DFT results

The V_Sc⁰ defect in Ca2Sc2Sb2P [I4/mmm] (35-atom simulation cell) was studied in DFT (LDA), where its DOS within ~0.4 eV of E_F equals 0.468 states/eV per atom.
Zr5Ru4Cu [P4/mmm] was studied in r2SCAN+SOC, where its DOS within ~0.2 eV of E_F equals 0.432 states/eV per atom.
Within HISS, Ba5NbN4F2 [Amm2] is found to have a DOS within ~0.4 eV of E_F of 0.165 states/eV per atom.
A 2D sheet of ordered ZrSe1.5Te0.5 [Cc] (1L) was studied in rVV10, where its ΔE_f equals -1.1 eV per atom.